First-principles data

| compound | space group | theory | incompressibility [GPa] |
|---|---|---|---|
| orthorhombic As3TiV4 | Pnma | PBEsol | 173 |
| Ti3MnFe4Co4AlSi3 | R3m | r2SCAN | 224 |
| BeWMoN4 | R3m | r2SCAN | 315 |
| rhombohedral AgCa3O6Ru | R-3c | r2SCAN | 116 |
| HfNiGe | Pnma | r2SCAN | 172 |
| Cu2V6O15 | P-1 | r2SCAN | 97 |
| monoclinic C2Sr | P2 | PBEsol | 64 |
| cubic H3NiTa2 | Fd-3m | r2SCAN | 188 |
| orthorhombic CuMnO4Si | Pnma | r2SCAN+U | 103 |
| rhombohedral Ca2GePd3 | R-3m | r2SCAN | 99 |
| monoclinic AlFe2Si | P21 | r2SCAN | 166 |
| D8m Si3W5 | - | r2SCAN | 288 |